When P substituting for Ni at the coincidence interface of NiAl(110) with bcc Ta(110) (lowest-energy site, 1 solute per 0.70 nm², 2:3 coincidence of surface cells, 0° rotation, Ta strained 0.1% and 0.1%) is calculated with DFT (r2SCAN) (remark: an idealized interface, with no sites tried inside the Ta), the nearest Ni neighbour distance from the P solute is 2.16 Å, the nearest Al neighbour distance from the P solute is 2.37 Å, the nearest Ta neighbour distance from the P solute is 2.39 Å, the Bader charge on the P solute atom is -1.99 e and the Voronoi polyhedral volume of the P solute atom is 13.8 Å³.
We ran DFT (r2SCAN) on phosphorus substituted for aluminum at the coincidence-site-lattice (CSL) interface of NiAl(110) and Ru(0001) (lowest-energy site, 1 solute per 0.93 nm², 8:15 coincidence of surface cells, 30° rotation, Ru strained -0.2% and -2.2%) (remark: an idealized interface, with no sites tried inside the Ru) and found that its nearest Ni neighbour distance from the P solute is 2.28 Å, its nearest Ru neighbour distance from the P solute is 2.32 Å, its nearest Al neighbour distance from the P solute is 2.73 Å, its Bader charge on the P solute atom is -0.46 e and its Voronoi polyhedral volume of the P solute atom is 11.3 Å³.